Task: estimate the binary-encounter-Bethe (BEB) theory on G0W0 levels//ωB97X-D3(BJ) result for gaseous AlCl3(CO) (name: carbonyltrichloroaluminium) (remark: not checked against measurements).
Answer: electron kinetic energy at the ionisation cross-section peak (E_peak) 71 eV

Task: estimate the binary-encounter-Bethe (BEB) theory on G0W0 levels//ωB97X-D3(BJ) result for gaseous PH2(SMe) (name: (methanethiolato)phosphine) (remark: not checked against measurements).
Answer: electron kinetic energy at the ionisation cross-section peak (E_peak) 62 eV

Task: estimate the binary-encounter-Bethe (BEB) theory on G0W0 levels//ωB97X-D3(BJ) result for gaseous InMe(hfac) (name: (hexafluoroacetylacetonato)(methyl)indium) (remark: not checked against measurements).
Answer: electron kinetic energy at the ionisation cross-section peak (E_peak) 98 eV

Q: What does binary-encounter-Bethe (BEB) theory on G0W0 levels//ωB97X-D3(BJ) give for gaseous InMe2(NMe3) (name: dimethyl(trimethylamine)indium) (remark: not checked against measurements)?
A: The electron kinetic energy at the ionisation cross-section peak (E_peak) is 72 eV.